Calculated properties

| Crystal | Case | Theory | Remark | Result |
|---|---|---|---|---|
| a-Al2O3 (7.2 OH/nm²) | 2,2,6,6-tetramethyl-3,5-heptanedione (enol) adsorbed, 2.22 nm² periodic slab model | transition-state theory on ωB97M-V//r2SCAN+rVV10 | not checked against measurements; one patch of a glass that a learned potential made; the slab has a lower form | Arrhenius activation energy of molecular desorption (250 °C) 1.45 eV; log10 of the rate constant of molecular desorption in s⁻¹ (150 °C) 1.5; log10 of the rate constant of molecular desorption in s⁻¹ (250 °C) 4.8; log10 of the rate constant of molecular desorption in s⁻¹ (350 °C) 7.0; log10 of the rate constant of molecular desorption in s⁻¹ (450 °C) 8.6 |
| a-TiO2 (4.1 OH/nm²) | tetrakis(dimethylamido)hafnium adsorbed on a full inhibitor layer of pyridine (bound by pyridine + H* → C5H6N*; 1.4 per nm²), 1.46 nm² periodic slab model | transition-state theory on rev-vdW-DF2//r2SCAN+rVV10 | not checked against measurements; one patch of a glass that a learned potential made; the reference layer relaxed to a lower form; with estimated vibrations | Arrhenius activation energy of molecular desorption (250 °C) 1.37 eV; log10 of the rate constant of molecular desorption in s⁻¹ (150 °C) 6.7; log10 of the rate constant of molecular desorption in s⁻¹ (250 °C) 9.8; log10 of the rate constant of molecular desorption in s⁻¹ (350 °C) 11.9 |